Compound; System; Theory; Density of states within about 0.2 eV of the Fermi energy [states/eV per atom]
LaSn; (001) surface slab, ~13 Å thick; WC; 0.825